DFT (PBEsol) predicts that NbV5C4 (space group P4/m) has a bulk modulus B of 296 GPa.